1. Cs2AgSbBr6 double perovskite (Fm-3m), -2% biaxial strain in the (001) plane: r²SCAN density 4.680 g/cm³, mean distance to the nearest neighbour 2.983 Å, shortest distance from Ag to its first shell of neighbours 2.731 Å, longest distance from Ag to its first shell of neighbours 2.900 Å, strain normal to the (001) plane 1.666 %